{"compound": "CaH4CdO4", "space_group": "No. 10", "system": "2D sheet, 2-layer stack", "method": "PBE+D3(BJ)", "vertical distance between the top and bottom atoms [Å]": 8.986, "average interlayer spacing [Å]": 4.726}
{"compound": "TiTe2", "system": "Sb substituting for Ti in a sheet, 8.33% Sb", "method": "LDA", "vertical distance between the top and bottom atoms [Å]": 3.491, "mean distance between the dopant and its 6 nearest neighbours [Å]": 2.930, "change in the in-plane area per atom [%]": 3.458}
{"compound": "Sb2SeTe2", "system": "neutral Te-on-Se antisite in a sheet, 35-atom cell", "method": "GGA-PBEsol", "vertical distance between the top and bottom atoms [Å]": 7.498, "average outward movement of the atoms coordinating the defect site [Å]": 0.035, "displacement d_max of the most displaced host atom [Å]": 0.051}
{"compound": "GaSe", "system": "neutral missing selenium atom in a sheet, cell size N_atoms = 32", "method": "GGA-PBEsol", "vertical distance between the top and bottom atoms [Å]": 3.514, "average outward movement of the atoms coordinating the defect site [Å]": -0.191, "displacement d_max of the most displaced host atom [Å]": 0.437}
{"compound": "SnO", "system": "neutral missing oxygen atom in a sheet, cell size N_atoms = 36", "method": "GGA-PBEsol", "vertical distance between the top and bottom atoms [Å]": 2.482, "average outward movement of the atoms coordinating the defect site [Å]": -0.102, "displacement d_max of the most displaced host atom [Å]": 0.328}
{"compound": "NbSe2", "system": "substitutional phosphorus impurity at the selenium site in a sheet, in-plane strain ε_xx = ε_yy = +0.5%, 7.14% P", "method": "GGA-PBEsol", "vertical distance between the top and bottom atoms [Å]": 3.428, "mean distance between the dopant and its 3 nearest neighbours [Å]": 2.410, "change in the in-plane area per atom [%]": 0.000}
{"compound": "HfTeS2", "system": "substitutional chlorine impurity at the tellurium site in a sheet, x_Cl = 25%", "method": "GGA-PBEsol", "vertical distance between the top and bottom atoms [Å]": 6.606, "mean distance between the dopant and its 4 nearest neighbours [Å]": 2.603, "change in the in-plane area per atom [%]": -1.154}
{"compound": "Bi2InSbTe6", "system": "neutral missing bismuth atom (site 1 of 2) in a sheet, cell size N_atoms = 20", "method": "GGA-PBEsol", "vertical distance between the top and bottom atoms [Å]": 7.502, "average outward movement of the atoms coordinating the defect site [Å]": 0.014, "displacement d_max of the most displaced host atom [Å]": 1.999}